Computed values

We ran DFT (r2SCAN) on InGaTe2 (R3m, #160) and found that its ε_elec from r2SCAN is 8.16. We ran DFT (r2SCAN) on Sc2(BO3)F3 (R32, #155) and found that its ε_elec from r2SCAN is 2.98. We ran DFT (r2SCAN) on Mg5SeS4 (R-3m, #166) and found that its ε_elec from r2SCAN is 5.08. We ran DFT (r2SCAN) on Ba2GaNbO6 (Fm-3m, #225) and found that its ε_elec from r2SCAN is 4.70. When Ca3As2 (P-4m2) is calculated with DFT (r2SCAN), the ε_elec from r2SCAN is 7.76. When Cs2RbBiF6 (Fm-3m, #225) is calculated with DFT (r2SCAN), the ε_elec from r2SCAN is 2.26. When IrCu3H6 (R-3m, #166) is calculated with DFT (r2SCAN), the ε_elec from r2SCAN is 7.69. We ran DFT (r2SCAN) on GaHfTaO6 (P312, #149) and found that its ε_elec from r2SCAN is 4.91. We ran DFT (r2SCAN) on BaCuSeF (P4/nmm) and found that its ε_elec from r2SCAN is 5.42. When SiBO3F (R3, #146) is calculated with DFT (r2SCAN), the ε_elec from r2SCAN is 1.48. We ran DFT (r2SCAN) on hexagonal diyttrium dioxide sulfide and found that its ε_elec from r2SCAN is 4.72. We ran DFT (r2SCAN) on RbKBi2O4 (C2, #5) and found that its ε_elec from r2SCAN is 3.81.